LDA on r²SCAN+rVV10 geometries predicts that a shorted capacitor of polar (Pca21) Hf0.5Zr0.5O2 (001) between O-ended IrO2(100) electrodes (8 cation planes thick, ordered alloy, rutile IrO2 strained to fit the film, abrupt single-domain model, polarization counted from cubic fluorite, with 1/2 O added and 1/2 H added for each outermost cation at its top interface, polarized toward the top interface) (remark: not checked against measurements; the reference film became distorted at an interface; includes any change in the interface's reconstruction) has a reaction energy for hydroxylating the stoichiometric interface from O2 and H2 at 0 K, uncorrected of -2.88 eV per OH added.